DFT results

| Formula | Symmetry | Method | Result | measured |
|---|---|---|---|---|
| lanthanum disilicate (La2Si2O7) | P21/c | r²SCAN | highest phonon frequency 1082 cm-1; highest longitudinal phonon frequency at gamma 1082 cm-1; mean phonon frequency 418 cm-1; Debye temperature of the mean phonon frequency 801 K; widest phonon gap 175 cm-1; zero point energy 77.7 meV/atom | - |
| zinc oxide (ZnO) | P3m1 | r²SCAN | highest phonon frequency 564 cm-1; highest longitudinal phonon frequency at gamma 564 cm-1; mean phonon frequency 318 cm-1; Debye temperature of the mean phonon frequency 611 K; widest phonon gap 114 cm-1; zero point energy 59.2 meV/atom | ZnO (wurtzite, P63mc): zone-centre LO phonon 575 cm⁻¹ (single crystal, 298 K, A1, Raman scattering), Debye temperature 416 K (calorimetric, low-temperature limit) |
| NiFeTa4O12 | Cmmm | r2SCAN+U | highest phonon frequency 888 cm-1; mean phonon frequency 363 cm-1; Debye temperature of the mean phonon frequency 696 K; widest phonon gap 0 cm-1; zero point energy 67.4 meV/atom; isochoric specific heat at 298 K 0.331 J/(g K) | - |
| PdPt4S8 | R-3m | r²SCAN | highest phonon frequency 357 cm-1; mean phonon frequency 221 cm-1; Debye temperature of the mean phonon frequency 424 K; widest phonon gap 14 cm-1; zero point energy 41.1 meV/atom; isochoric specific heat at 298 K 0.254 J/(g K) | - |